First-principles data

With HSE06, with r2SCAN's spin-orbit correction, we obtain for GeO₆Si₂ (C2, monoclinic) (wavelength: 248, thickness: 2000, diameter: 50, bias: 3, gap: HSE06, bands: semilocal) a calculated absorber energy bandgap (E_g) in the photodiode of 6.81 eV.